Simulation summary

crystal  space group  case  expt.  method  remark  result
KMgTlSiTe4  I222  Ag substituting for Mg, 1 in 4  -  mBEEF  -  computed widest DOS gap near the Fermi level EF 1.607 eV; computed E_LUMO − E_HOMO 0.000 eV
stannite Cu2CdSnS4  No. 121  -  band gap = 1.24 eV (stannite, 300 K, direct, average or recommended value)  r²SCAN0  doubtful  computed widest DOS gap near the Fermi level EF 1.913 eV
Cs2CaCd2S4  No. 12  neutral S vacancy (V_S) (3-fold site), 36 atoms/cell  -  DFT (r2SCAN)  -  computed widest DOS gap near the Fermi level EF 2.123 eV; computed E_LUMO − E_HOMO 2.123 eV
GaAl5As4Sb2  No. 156  -  -  hybrid DFT (HSE06)  -  computed widest DOS gap near the Fermi level EF 0.607 eV; computed E_LUMO − E_HOMO 0.607 eV
Sr2CaMoN4  Pmn21  -  -  HSEsol  -  computed widest DOS gap near the Fermi level EF 3.045 eV; computed E_LUMO − E_HOMO 3.045 eV
NiN2S2  No. 12  P dopant on a S site (P_S), x_P = 25%  -  HSE06+D3(BJ)  -  computed widest DOS gap near the Fermi level EF 0.231 eV; computed E_LUMO − E_HOMO 0.000 eV
YInV2O8  No. 119  Mo dopant on a vanadium site (Mo_V) (site 2 of 2), on 1 of 8 sublattice sites  -  hybrid DFT (HSE06)  -  computed widest DOS gap near the Fermi level EF 4.045 eV; computed E_LUMO − E_HOMO 0.000 eV
KMnCl3  P21/m  -  -  DFT-PBEsol  not the ground state  computed widest DOS gap near the Fermi level EF 1.663 eV; computed E_LUMO − E_HOMO 1.663 eV
Mg3V2O8  No. 64  Ta dopant on a vanadium site (Ta_V), on 1 of 4 sublattice sites  undoped Mg3V2O8 (Cmce): optical gap = 3.85 eV (fundamental absorption boundary, optical absorption)  LDA+U  -  computed widest DOS gap near the Fermi level EF 3.685 eV; computed E_LUMO − E_HOMO 3.685 eV
KH8N3  No. 20  -  -  DFT (r2SCAN)  -  computed widest DOS gap near the Fermi level EF 2.934 eV; computed E_LUMO − E_HOMO 2.934 eV
KFeSe2  No. 15  Ti dopant on a Fe site (Ti_Fe), on 1 of 8 sublattice sites  -  DFT (r2SCAN)  -  computed widest DOS gap near the Fermi level EF 0.771 eV; computed E_LUMO − E_HOMO 0.208 eV
TlAlMo2O8  No. 164  -  -  HISS  -  computed widest DOS gap near the Fermi level EF 5.704 eV; computed E_LUMO − E_HOMO 5.704 eV